DFT results

Formula  Symmetry  System  Method  Result  experiment
GeN$_{8}$Si$_{5}$Sr  Cm  B incorporated on the Si sublattice  derived from HSE06, and from the study of a defect (r²SCAN, against HSE06's band edges)  energy distance of the dopant acceptor level from the valence or conduction band edge, whichever is closer 1.54 eV  -
Au$_{2}$CuZr$_{6}$(110) slab  I4/mmm  -  r²SCAN  surface energy γ 1.82 J m⁻²  -
CsLaO$_{12}$Si$_{2}$Te$_{2}$  P-3  -  HSE  theoretical band gap 5.45 eV  -
Hg$_{4}$PdPt$_{3}$(100) slab  P4/mmm  -  GGA-PBEsol  work function 4.63 eV  -
HfLi$_{2}$MnO$_{4}$  P4$_{1}$  -  r²SCAN+U  theoretical band gap 3.57 eV  -
FIrO$_{15}$Pt$_{7}$  Pm  -  B3LYP  volume 11.2 Å^3/atom  -
zinc-blende CdS  F-43m  (110) surface  r²SCAN+rVV10  semilocal EA 4.78 eV; ionisation potential from a semi-local functional 6.29 eV  CdS (P63mc): electron affinity 4.5 eV; CdS (phase not stated): ionisation energy 6.7 eV (single crystal, (110) face, 1x1 surface)
As$_{6}$P$_{17}$Sn$_{12}$TlZn$_{12}$  P1  -  r²SCANh  magnetic moment per atom 0.00 μB/atom  -
BaCa$_{8}$Cu$_{6}$Hf$_{16}$SeTe$_{12}$Y$_{4}$  P4/mmm  -  r²SCAN  compression modulus 63 GPa  -
Ca$_{15}$PoS$_{14}$  P-3m1  -  r²SCAN  volume 23.7 Å^3/atom  -
Lu2IrAl3  P63/mmc  -  r²SCAN  mass per unit volume 9.51 g cm⁻³; E$_{compound}$ − E$_{competing}$ phases -17 meV atom⁻¹; cohesion energy 5.27 eV/atom; DOS at the Fermi level 0.36 per eV per atom  -
cesium neodymium iridium silicide CsNdIr₄Si₄  #123  -  r²SCAN  mass per unit volume 9.25 g cm⁻³; E$_{compound}$ − E$_{competing}$ phases 49 meV atom⁻¹; DOS at the Fermi level 0.40 per eV per atom  -
Pd$_{2}$ScZr$_{2}$  I4/mmm  -  r²SCAN  Wulff-shape surface energy Σγ_hkl A$_{hkl}$/ΣA_hkl 1.53 J m⁻²; flatness of the minimum-surface-energy crystal shape 1.04; elongation of the crystal's equilibrium form 1; Wulff crystal sphericity 0.93; formation energy E$_{f}$ of 5 nm NPs -0.414 eV/atom  -
CScZr  R3  -  r²SCAN  compression modulus 116 GPa  -
Rb₂Zn₂ThSeS₄  C2/m, No. 12  -  HSE  theoretical minimum vertical gap between the valence and conduction bands 2.01 eV; theoretical band gap with SOC 2.00 eV  -
CsAsS2  C2/m  -  HSE  theoretical minimum vertical gap between the valence and conduction bands 2.72 eV  -
Be$_{4}$CdTe$_{5}$  I-4m2  -  DD-r²SCANH with spin-orbit coupling  DD-r²SCANH direct–fundamental gap difference E$_{g}$,dir − E$_{g}$ 0.00 eV  -
Cs$_{2}$FLaO$_{12}$Sb$_{4}$  R-3  -  r²SCAN+rVV10  magnetic moment per atom 0.00 μB/atom  -
HfTi2O6  I41/amd  -  HSE  theoretical minimum vertical gap between the valence and conduction bands 3.85 eV; mass per unit volume 5.60 g cm⁻³; E$_{compound}$ − E$_{competing}$ phases 29 meV atom⁻¹  -
Cs2GaTaSe4S  C2  elements: metals  r²SCAN+rVV10  ΔE for the lowest-energy site swap of two unlike atoms 1.63 eV  -
Lu$_{2}$MnSi$_{4}$  Amm2  -  r²SCAN  maximum on-site magnetic moment 1.68 Bohr magnetons; net magnetization 0.00 T; magnitude of the spin polarization at the Fermi level 0.00 %; energy gain of the FM state over the most stable alternative spin configuration -71 meV per magnetic atom  -
Zr4PdCuGe4P2S2  P-4m2  -  r²SCAN  mass per unit volume 6.69 g cm⁻³; E$_{compound}$ − E$_{competing}$ phases 37 meV atom⁻¹; cohesion energy 5.24 eV/atom; DOS at the Fermi level 0.23 per eV per atom  -
chalcopyrite BCuSe$_{2}$  -  -  HSE  theoretical band gap 2.39 eV  -
tungstenite (S$_{2}$W)  P6$_{3}$/mmc  (0001) surface  r²SCAN+D4  surface energy γ 0.17 J m⁻²  -